First-principles data

compound; space group; system; functional; remark; result
NbRuRhAl; -; (110)-oriented slab, about 8 Å thick; HSE06 hybrid DFT; -; average DOS within approximately ±0.2 eV of the Fermi level 0.370 states/eV per atom
VWGe4; No. 12; (110) facet, 12.2 Å film; r2SCAN meta-GGA; -; average DOS within approximately ±0.2 eV of the Fermi level 0.524 states/eV per atom
GdPtSi; No. 109; (110) facet, 7.2 Å film; DFT (PBEsol); -; "average DOS within approximately ±0.2 eV of the Fermi level 0.767 states/eV per atom; spin polarization near EF -4.21 %; maximum atom-resolved spin moment 6.995 μ_B"
Pt2PdNi3; No. 156; -; HSE06 hybrid DFT; -; "average DOS within approximately ±0.2 eV of the Fermi level 0.314 states/eV per atom; spin polarization near EF -18.19 %; maximum atom-resolved spin moment 1.357 μ_B"
Au2AgZn; No. 123; -; HSE12s; -; "average DOS within approximately ±0.2 eV of the Fermi level 0.228 states/eV per atom; Fermi velocity averaged over the Fermi surface 13.34 10⁵ m/s"
ScRh4; No. 87; (110) facet, 12.9 Å film; rev-vdW-DF2; -; average DOS within approximately ±0.2 eV of the Fermi level 1.330 states/eV per atom
Ge2SbSe3; No. 11; 2D slab, 2 layers; HSE06 hybrid DFT; -; average DOS within approximately ±0.2 eV of the Fermi level 0.169 states/eV per atom
Ti6In2O; No. 164; -; DFT (PBEsol); -; average DOS within approximately ±0.2 eV of the Fermi level 1.109 states/eV per atom
AuGa2; No. 225; (111) facet, 7.0 Å film; DFT-LDA; -; average DOS within approximately ±0.2 eV of the Fermi level 0.427 states/eV per atom
CaCu2Ge; No. 194; (10-10) facet, 7.1 Å film; DFT-LDA; doubtful; average DOS within approximately ±0.2 eV of the Fermi level 0.285 states/eV per atom
UBiTe; No. 129; (100) facet, 8.7 Å film; HSE06 hybrid DFT; -; "average DOS within approximately ±0.2 eV of the Fermi level 0.322 states/eV per atom; spin polarization near EF 28.23 %; maximum atom-resolved spin moment 2.641 μ_B"
Co2NiCu; No. 119; (100) facet, 5.3 Å film; HSE06 hybrid DFT; -; "average DOS within approximately ±0.2 eV of the Fermi level 0.219 states/eV per atom; maximum atom-resolved spin moment 2.308 μ_B"